DFT results

crystal & case & functional & remark & result \\
\hline
bare Ru(0001) & C atom (bonded to 2 H, C and P) of intact adsorbed BuPO3H2, coverage 0.63 per nm² & r2SCAN+rVV10 & - & shortest C–H bond 1.09 Å; d_max(C–H) 1.10 Å; d_C-C 1.53 Å; carbon–phosphorus bond length 1.78 Å; Δz above the uppermost heavy atom of the adsorbate-free surface 3.4 Å \\
fluorinated monoclinic HfO2(-111), with 18.3 F per nm² & C atom (bonded to 3 H and C; 1.4 Å above the adsorbate-free surface's top heavy atom) of intact adsorbed ZnEt2, coverage 0.76 per nm² & r2SCAN+rVV10 & the surface is metastable, as it has a lower form; a bond of the surface opens & shortest C–H bond 1.09 Å; d_max(C–H) 1.10 Å; d_C-C 1.53 Å \\
clean β-Si3N4(0001) surface & C atom (in C10H29N5Ta; bonded to 3 H and N; C-N 1.51 Å; one of 2 alike) of reacted Ta(NMe2)5 (split into C8H23N4Ta (on N and Si), H (on N) and C2H6N (on Si)), surface concentration Γ = 0.67 nm⁻² & r2SCAN+rVV10 & the surface is metastable, as it has a lower form; other products may be lower & shortest C–H bond 1.08 Å; d_max(C–H) 1.09 Å; Δz above the uppermost heavy atom of the adsorbate-free surface 1.6 Å \\
bare NiSi (010) substrate (Pnma axes, b < a, c) & C atom (bonded to 3 H and N; one of 8 alike) of intact adsorbed Zr(NMe2)4, surface concentration Γ = 0.44 nm⁻² & r2SCAN+rVV10 & the thin slab distorts; the surface is metastable, as it has a lower form; partly dissociated, with a bond stretched by over 18% & shortest C–H bond 1.09 Å; d_max(C–H) 1.10 Å; carbon–nitrogen bond length 1.46 Å; Δz above the uppermost heavy atom of the adsorbate-free surface 4.9 Å \\